Calculated properties

formula & symmetry & case & method & remark & result & experiment \\
\hline
Si2GeO6 & C222 & +1% biaxial strain in the (100) plane & PBE+D3(BJ) & doubtful & hole effective mass m_h* harmonically averaged over directions 2.843 m0 & - \\
GaSBr & - & sheet, +1% biaxial strain in its plane & vdW-DF-cx & - & hole effective mass m_h* harmonically averaged over directions 0.460 m0; strain energy per atom 1.656 meV atom⁻¹; average in-plane stress σ_2D (+ tensile, − compressive) 0.865 N/m & - \\
calcite-type gallium borate & R-3c, No. 167 & +3% biaxial strain in the (10-10) plane & DFT-LDA & doubtful & hole effective mass m_h* harmonically averaged over directions 1.531 m0 & - \\
ordered In0.5Sc0.5N & P3m1, No. 156 & - & DFT (PBEsol) & - & hole effective mass m_h* harmonically averaged over directions 0.517 m0; VRH shear modulus G 41.54 GPa; isotropic Young's modulus in the Voigt–Reuss–Hill (VRH) scheme 112.4 GPa; elastic tensor component C11 225.4 GPa; elastic tensor component C12 130.0 GPa & - \\
Al6PAs5 & Pm & - & DFT (r2SCAN) & - & hole effective mass m_h* harmonically averaged over directions 0.282 m0 & - \\
trigonal selenium & P3221, No. 154 & -0.75% uniaxial strain along [11-20] & PBE+D3(BJ) & - & hole effective mass m_h* harmonically averaged over directions 0.233 m0; strain energy per atom 0.120 meV atom⁻¹; uniaxial stress (tension positive) -0.173 GPa & unstrained Se (trigonal, P3121): hole mass 1.4 m_e (density-of-states) \\
HAlO2 & Pa-3, No. 205 & +2.4% uniaxial strain along [001] & DFT (PBEsol) & - & hole effective mass m_h* harmonically averaged over directions 1.063 m0; strain energy per atom 4.555 meV atom⁻¹; uniaxial stress (tension positive) 8.840 GPa & - \\
Ge4SSe2Te & Pm & -1% uniaxial strain along [010] & rev-vdW-DF2 & - & hole effective mass m_h* harmonically averaged over directions 0.639 m0; strain energy per atom 0.426 meV atom⁻¹; uniaxial stress (tension positive) -0.513 GPa & - \\
In2Ge4O11 & P-1, No. 2 & - & r²SCAN+rVV10 & doubtful & hole effective mass m_h* harmonically averaged over directions 6.439 m0 & - \\
K4NaAgCl6 & Cmmm, No. 65 & - & revPBE+D3(BJ) & doubtful & hole effective mass m_h* harmonically averaged over directions 1.941 m0 & - \\
LaLuO3 & P21/m & - & DFT (PBEsol) & doubtful & hole effective mass m_h* harmonically averaged over directions 4.971 m0 & - \\
AsAlO3 & R3m, No. 160 & at 1.5 GPa & DFT (r2SCAN) & - & hole effective mass m_h* harmonically averaged over directions 1.429 m0 & - \\
Sn3Ge4SeTe6 & Cm, No. 8 & - & DFT-LDA & - & hole effective mass m_h* harmonically averaged over directions 0.203 m0 & - \\
InAl2F9 & P4/mmm, No. 123 & - & DFT-LDA & - & hole effective mass m_h* harmonically averaged over directions 2.776 m0 & - \\
rhombohedral CsGeBr3 & R3m & - & DFT (PBEsol) & - & hole effective mass m_h* harmonically averaged over directions 0.052 m0 & - \\
ordered Sr0.5Ca0.5TiO3 & I-42m, No. 121 & +3% shear strain between [100] and [001] & r²SCAN+D3(BJ) & doubtful & hole effective mass m_h* harmonically averaged over directions 2.124 m0 & - \\
TiSi3O8 & P-4m2, No. 115 & - & PBEsol+D3(BJ)-ATM & doubtful & hole effective mass m_h* harmonically averaged over directions 1.526 m0 & - \\
MgSn2O5 & Cmcm, No. 63 & - & LDA+U & doubtful & hole effective mass m_h* harmonically averaged over directions 2.788 m0 & - \\
Ga2AlAs3 & P3m1, No. 156 & on the lattice of Ga2AlP3 & PBE+D3(BJ) & - & hole effective mass m_h* harmonically averaged over directions 0.194 m0 & - \\
ScAlBN3 & P3m1, No. 156 & - & rev-vdW-DF2 & - & hole effective mass m_h* harmonically averaged over directions 2.803 m0 & - \\
InGa5P3As3 & Cm, No. 8 & -2.25% biaxial strain in the (001) plane, other dimensions held & DFT-LDA & - & hole effective mass m_h* harmonically averaged over directions 0.173 m0 & - \\
ScCu2InO4 & P-3m1, No. 164 & - & WC & doubtful & hole effective mass m_h* harmonically averaged over directions 1.179 m0 & - \\
MgCd2Se3 & P21, No. 4 & -0.5% uniaxial strain along [010] & DFT (PBEsol) & doubtful: it relaxed to a cell whose proportions differ from the given one's by over 8% & hole effective mass m_h* harmonically averaged over directions 0.325 m0; strain energy per atom 0.085 meV atom⁻¹; uniaxial stress (tension positive) -0.200 GPa & - \\
ordered PbZnS0.5Te1.5 & Pm, No. 6 & - & DFT (PBE) & - & hole effective mass m_h* harmonically averaged over directions 0.396 m0 & - \\
ordered BiSbS1.5Te1.5 & Cm, No. 8 & - & PBE+D3(BJ) & - & hole effective mass m_h* harmonically averaged over directions 0.168 m0 & - \\
K5Sr2Sb3 & I4/mmm & - & PBE+D3(BJ) & doubtful & hole effective mass m_h* harmonically averaged over directions 0.496 m0 & - \\
ordered Hf0.25Zr0.5Ti0.25O2 & I-42m, No. 121 & - & optB88-vdW & - & hole effective mass m_h* harmonically averaged over directions 1.583 m0 & - \\
SnHfSi2O8 & Cmmm & - & DFT (PBEsol) & - & hole effective mass m_h* harmonically averaged over directions 1.550 m0 & - \\
Al3SbAs2 & P3m1, No. 156 & - & PBEsol+D3 & - & hole effective mass m_h* harmonically averaged over directions 0.233 m0 & - \\
WMo2O6 & P3m1, No. 156 & - & DFT (PBE) & - & hole effective mass m_h* harmonically averaged over directions 0.526 m0 & - \\
ordered Ge1.5Si1.5N4 & P-6, No. 174 & +1.5% biaxial strain in the (0001) plane & DFT (PBEsol) & doubtful & hole effective mass m_h* harmonically averaged over directions 2.400 m0; strain energy per atom 7.138 meV atom⁻¹ & - \\
2H-copper indium oxide & - & +1% uniaxial strain along [0001] & AM05 & doubtful & hole effective mass m_h* harmonically averaged over directions 2.778 m0; uniaxial stress (tension positive) 2.587 GPa & - \\